Calculated properties

crystal; case; method; remark; result
amorphous SiO2 with 4.1 OH per nm²; reaction O-H* + AlEt3 → O-AlEt2* + C2H6 (AlEt3 = triethylaluminium), 1.45 nm² cell, gas at 10 Pa; transition-state theory on r²SCAN+rVV10; "this method missed its lab check on sticking probabilities; one patch of a glass that a learned potential made; the slab has a lower form"; "log10 of the net rate per site in s⁻¹, ignoring competing reactions (150 °C) 4.4; log10 of the net rate per site in s⁻¹, ignoring competing reactions (250 °C) 4.3; log10 of the net rate per site in s⁻¹, ignoring competing reactions (350 °C) 4.3; log10 of the net rate per site in s⁻¹, ignoring competing reactions (450 °C) 4.2"
pristine Ru(0001); "reaction [C4H9S]* + Ru(dmpd)2 → dmpd* + [C4H9S]Ru(dmpd) (Ru(dmpd)2 = bis(2,4-dimethylpentadienyl)ruthenium) at a full inhibitor layer of butanethiol (bound by BuSH → C4H9S* + ½ H2; 5.7 per nm²), 1.57 nm² supercell, gas pressure 10 Pa"; transition-state theory on optB88-vdW//r²SCAN+rVV10; "not checked against measurements; a surface atom is drawn up, over an unknown barrier; an inhibitor lifts off the surface, over an unknown barrier; from a constrained structure, not a true saddle; the final products' energy is unknown; with estimated vibrations"; "log10 of the net rate per site in s⁻¹, ignoring competing reactions (150 °C) -77.5; log10 of the net rate per site in s⁻¹, ignoring competing reactions (250 °C) -63.2; log10 of the net rate per site in s⁻¹, ignoring competing reactions (350 °C) -53.5"